PBE+D3(BJ) run on Al3GaO6 in Cm, monoclinic, neutral gallium-on-aluminum antisite (Ga(Al)) (site 3 of 3), 30 atoms per supercell, pure elements as reference (remark: doubtful: it includes the strain energy of another functional's geometry) finished: formation energy = 2.93 eV
TPSS run on In4Al2As3Sb3 in P1, neutral Sb vacancy (next to 4 In), 24-atom cell, from the pure elements (remark: doubtful: it includes the strain energy of another functional's geometry) finished: formation energy = 1.63 eV
PBE+D3(BJ) run on NbWSe2S2 in P3m1, trigonal, neutral selenium monovacancy (V(Se)) (next to 3 W), 24 atoms per supercell, pure elements as reference finished: formation energy = 3.35 eV
DFT (LDA) run on Ca3Ag3P2As in P31m, trigonal, neutral calcium monovacancy (V(Ca)), 27 atoms per supercell, pure elements as reference (remark: doubtful: it includes the strain energy of another functional's geometry) finished: formation energy = 4.09 eV
DFT-r2SCAN run on InSb, neutral antimony-on-indium antisite (Sb(In)), Sb-rich case, periodic cell with 32 atoms (remark: doubtful) finished: formation energy = 1.24 eV
LAK run on rock salt YAs, neutral yttrium self-interstitial (Y(i)), Y-rich case, periodic cell with 32 atoms (remark: doubtful: it includes the strain energy of another functional's geometry) finished: formation energy = 5.71 eV
DFT-PBEsol run on HfZrO4 in P-4m2, tetragonal, neutral oxygen monovacancy (V(O)) (next to 2 Zr), 24 atoms per supercell, pure elements as reference finished: formation energy = 6.06 eV
DFT-PBE run on ZrMoN2 in P-6, hexagonal, neutral zirconium monovacancy (V(Zr)) (3-fold site), 36 atoms per supercell, pure elements as reference finished: formation energy = 4.22 eV